First-principles data

With r²SCAN, we obtain for the 30° Shockley partial dislocation in BP (F-43m, no. 216) (Burgers vector 1/6⟨112⟩, line along ⟨110⟩, glide plane (111), core structure: shuffle set, without the glide set's core column, dipole array with cores 15 Å apart) (remark: not checked against measurements) a shortest B-P bond length at the B core of 1.90 Å and a longest B–P bond length in the B dislocation core of 2.04 Å.